Computed values

Cu12Cd6Sn5MoTe18Se5Br (P1) was studied in r²SCAN+rVV10, where its theoretical density equals 6.00 g/cc, its formation energy ΔEcp relative to the most competing phases equals 91 meV/atom and its cohesive energy equals 3.18 eV atom⁻¹. monoclinic CuSc5O8 (C2, No. 5) was studied in HSE06, where its calculated band gap equals 3.94 eV. orthorhombic Cs3Pt6Sn2Ge4 (Fmmm, No. 69) was studied in r2SCAN, where its E_form equals -0.53 eV atom⁻¹. a (001)-oriented tetragonal Ta9S surface (P4/mmm, No. 123) was studied in r²SCAN+rVV10, where its surface energy per unit area equals 0.32 J/m². Within r2SCAN, tetragonal TaNi4Bi (P4/nmm, No. 129) is found to have a B0 of 73 GPa. orthorhombic YGa (Cmcm, No. 63) was studied in r2SCAN, where its elastic shear modulus equals 49 GPa and its Young's modulus E equals 121 GPa. Within G₀W₀@r²SCAN (with r²SCAN's spin-orbit coupling added), MgCdAs4 (P2221) is found to have a calculated smallest direct gap from G0W0 with spin-orbit coupling of 1.60 eV and a calculated offset of the smallest direct gap above the band gap in G0W0 with SOC of 0.00 eV. tetragonal Mg2CdF6 (P4_2/mnm, No. 136) was studied in PBEsol, where its B0 equals 93 GPa. Within r²SCAN+rVV10, trigonal PrCdPSe (P3m1, No. 156) is found to have an elastic shear modulus of 22 GPa and a Young's modulus E of 60 GPa. Pt8Cu4Pb (I4/mmm) was studied in r2SCAN, where its V/N equals 15.2 Å3/atom. Cs4SnSe4 (Pnma) was studied in r2SCAN, where its net spin moment equals 0.00 Bohr magnetons per atom. monoclinic Nd2MgHfO6 (P2_1/c, No. 14) was studied in r2SCAN (remark: 4f moments left out), where its net spin moment equals 0.00 Bohr magnetons per atom.